Calculated properties

initially bare m-HfO₂(1̄11) after adsorption of 10.7 HF/nm² (1.31 nm² cell) was studied in r2SCAN+rVV10 (remark: a rebuilt layer, which a real surface needn't reach; from a provisional projection), where its ⟨ICOHP⟩ of intact O–Hf back bonds, before modification, surface O sites taking up 1 added H equals -5.29 eV and its avg. ICOHP (O–Hf back bonds, intact), after modification, surface O bound to 1 added H equals -4.07 eV.